Simulation summary

Formula; Space group; System; Method; Remark; Result
Ag2 Ir1 La4 Pt1; #10; -; r²SCAN; -; "V_zz at the Ir nucleus -6.01 ×10²¹ V/m²; EFG asymmetry (Ir) 0.49; magnitude of e²qQ/h at the Ir site 118 MHz; highest Ir NQR frequency 61.6 MHz; V_zz at the Pt nucleus -6.51 ×10²¹ V/m²; EFG asymmetry (Pt) 0.08"
Ag1 Ca4 Ga1; #15; -; r²SCAN; -; net magnetic moment μ 0.00 Bohr magnetons per atom
MgZrTi; Cmcm; -; r²SCAN; The state that began with all its spins parallel has lost its moments, and lies 5.9 meV per spin above this order in r2SCAN, which is far less than parallel spins do in the model. So its spins don't follow the model, and none of these values can be relied on; Neel temperature 111 K
Ruddlesden-Popper Sr2FeO4; -; -; r²SCAN; -; "Curie temperature 239 K; mean-field critical temperature 926 K; Θ_CW 926 K"
Bi1 In3 S4; #9; -; r2SCAN+rVV10 and r2SCAN; -; "hole Fröhlich coupling constant 1.25; binding energy of the hole polaron 33 meV; h⁺ polaron eff. mass 1.6 m_e"
Cu1 Nb1 O3; #12; -; r2SCAN shifted to the HSE06 gap; -; direct absorption onset at α = 10 μm⁻¹ 2.88 eV
Sr3Ir2Ga9; Immm; -; r²SCAN; -; "V_zz at the Ir nucleus 18.5 ×10²¹ V/m²; EFG asymmetry (Ir) 0.31; magnitude of e²qQ/h at the Ir site 366 MHz; highest Ir NQR frequency 186 MHz"
CdIn4As4Se; R3m; holes; r2SCAN + spin-orbit coupling; The undoped crystal's own electrons and holes change the coefficient by 10 μV/K or more up to 10¹⁸ per cm³ at 300 K, up to 10¹⁹ at 600 K and up to 10²⁰ at 900 K, and the second set's often at heavier doping and lower temperature too. Those values, of which some even have their sign reversed, hang on the gap, and on giving electrons and holes the same relaxation time. r2SCAN usually makes a gap too narrow. HSE06 gives these bands a gap of 0.35 eV; peak thermoelectric power factor per relaxation time at 300 K for a thermopower magnitude of 100 μV/K or more 1.9 ×10¹⁰ W/(m K² s)
lonsdaleite germanium; -; -; HSE06 + spin-orbit coupling; -; "intrinsic S_aa(300 K) -229 μV K⁻¹; intrinsic S_aa(600 K) -214 μV K⁻¹; intrinsic S_aa(900 K) -191 μV K⁻¹; intrinsic Seebeck coefficient along the c axis at 300 K 228 μV K⁻¹"
hemimorphite (Zn4Si2O7(OH)2·H2O); -; -; r²SCAN; signs depend on the cell's orientation; NLO coefficient d31 0.06 pm/V
Te4 Ti3; #12; -; r²SCAN; -; "Ti-3d N(E_F) per eV per Ti atom 1.31; Te-5s N(E_F) per eV per Te atom 0.004; Te-5p N(E_F) per eV per Te atom 0.083"
Ba5 Sb3; #193; -; r2SCAN+rVV10; -; splitting between the top valence band and the next same-spin band 0.08 eV